Calculated properties

Formula & Symmetry & System & Functional & Remark & Total spin moment per cell [μB] & Maximum site-projected spin moment [μB] \\
\hline
trigonal ordered Cd0.5Zn0.5Se0.25Te0.75 & P3m1, No. 156 & bismuth on the tellurium site (Bi_Te) (site 2 of 3), 1 in 12 & DFT-LDA & doubtful: the moment doesn't fit the electron count, so bands are partly filled on this k-mesh & 0.664 & 0.317 \\